DFT results

KNbTe₂ in P2₁/m, monoclinic | r2SCAN+rVV10 | enthalpy of formation -0.8 eV per atom
KNbSe₂ in P6₃/mmc, hexagonal | G0W0 with spin-orbit coupling | computed E_gap 1.1 eV
ZnAl₇As₈ in F-43m, cubic | r2SCAN | net magnetization 0.0 μB per atom
Ga₃AlTa₂Sb₂O₁₆ in P2, monoclinic, carriers: electrons | HSE06 | m_e* (HSE06, lightest direction) 0.38 mₑ | largest principal electron effective mass (HSE06) 2.15 mₑ | assured conduction-band density of states effective mass at the HSE06 level 0.64 mₑ | HSE06 Fermi surface complexity factor for electrons 1.1 | assured HSE06 conduction-band complexity factor 1.1 | minimum vertical separation between the two lowest conduction bands near the CBM (HSE06) 0.41 eV
Ga6SbIO14F2 in C2/m, (010) surface | band alignment in G0W0 (on r2SCAN's bands) | ionization energy (G0W0) 9.57 eV | depth of the G0W0 conduction band minimum below the vacuum level at the most stable surface 6.88 eV
MgPd₅Te in P4/mmm, tetragonal, (112) surface | PBEsol | E_vac − E_F 4.7 eV
Th₄C₃N in R-3m, rhombohedral | r2SCAN | shear modulus G 79 GPa | Young's modulus (Y) 201 GPa
Hg₄Ti₆Ta₄O₂₅ in P2/c, monoclinic | r2SCAN+U | first-step weight loss due to O₂ release 2.2 %
Sr₃VO₄N in P2₁/c, monoclinic | r2SCAN | shear modulus G 44 GPa | Young's modulus (Y) 106 GPa
BiRu₂O₆ in P-31m, trigonal, (10-12) surface | r2SCAN | surface energy 0.9 J/m2
Co₃Rh₃Al₂ in P4/mmm, tetragonal, (110) surface | r2SCAN | E_vac − E_F 4.8 eV
RuPt₃ in R-3m, rhombohedral | LDA | shear modulus G 108 GPa | Young's modulus (Y) 292 GPa
CsTi₂₈B₃₂O₈N₈ in P3m1, trigonal | r2SCAN+rVV10 | volume 10 Å^3/atom
Li₂Sn₃O₇ in P-1, triclinic, interstitial H atom | a hydrogen-like model (on r2SCAN+rVV10's band mass) (remark: a hydrogen-like estimate) | interstitial H donor level below the CBM (DD-RSH-CAM) 0.06 eV | deepest defect level from the nearest band edge (DD-RSH-CAM) 0.06 eV
Ga₃Al₂O₆(AsO₄) in R-3, rhombohedral, (0001) surface | r2SCAN+rVV10 | VBM depth below vacuum (semi-local functional) 9.58 eV | CBM depth below vacuum (semi-local functional) 6.66 eV
MgBeS2 in Pna21 | r2SCAN | net magnetization 0.0 μB per atom